| formula | symmetry | system | functional | remark | result |
|---|---|---|---|---|---|
| Sr2ScO3Cl | P4/nmm | - | r2SCAN | without LO-TO splitting | top optical phonon 660 cm-1 |
| BiAlF6 | R-3 | - | PET-MAD-S 1.6 (machine-learned potential) | doubtful: it relaxed to a cell whose proportions differ from the given one's by over 8% | elastic constant C44 40.00 GPa; Poisson's ratio (Hill average) 0.125; longitudinal speed of sound in a polycrystal 3.063 km/s; transverse speed of sound in a polycrystal 2.005 km/s; elastic Debye temperature 273.6 K |
| Pt5Sn2 | P4/mmm | - | r2SCAN | - | energy of formation -0.4 eV/atom |
| Ga2TaAsO8 | Cmmm | -2.4% biaxial strain parallel to (010) | r2SCAN | - | energy relative to the unstrained cell 24.83 meV/atom; mean in-plane stress, positive in tension -17.05 GPa |
| NbRhGe | F-43m | - | WC | - | volume 17 Å³/atom |
| Al4N3P | Cm | - | HISS | - | volume 12 Å³/atom |
| LaHTeSe | Pm | - | PET-MAD-S 1.6+D3(BJ) (machine-learned potential) | without LO-TO splitting | top optical phonon 2354 cm-1 |
| MgAlInSe4 | Imma | - | PET-OMAD-S (machine-learned potential) | - | transverse speed of sound in a polycrystal 2.067 km/s; elastic Debye temperature 240.4 K |
| Al4NAs3 | Amm2 | +1% biaxial strain parallel to (010) | PBEsol | without LO-TO splitting | top optical phonon 548 cm-1 |
| BaSrAuSb | F-43m | - | r2SCAN | - | computed band gap 0.9 eV |
| NbMo7 | P4/mmm | - | PBEsol | without LO-TO splitting | top optical phonon 273 cm-1 |
| CdZn2In2O6 | R3m | - | HSE06 | - | lattice constant a 3.447 Å; lattice constant c 43.17 Å; density 6.377 g/cm³; mean distance to the nearest neighbour 2.043 Å; shortest distance from O to its first shell of neighbours 1.942 Å; longest distance from O to its first shell of neighbours 2.190 Å |